Q: What does r²SCAN + SOC give for Ba3RhO6 (space group No. 12)?
A: The orbital magnetic moment of rhodium with spins along [0.25 1 −0.41] is 0.009 μ_B and the orbital magnetic moment of rhodium with spins along [−0.79 1 0.14] is 0.009 μ_B.